Simulation summary

C3 Hf1 Nb1 Ta1 (I4mm, tetragonal) was studied in PET-MAD-S 1.6 (machine-learned potential), where its ΔHf equals -0.86 eV atom⁻¹. GeSiN2O (Cc) was studied in DFT-PBE, where its ΔHf equals -1.08 eV atom⁻¹.